Formula & Space group & Functional & Magnetic moment per atom [μ_B/atom] \\
\hline
Sr2Pd2O5 & P21/c & r²SCAN & 0.00 \\
Cu15O12(AsO4)2 & P1 & r²SCAN & 0.00 \\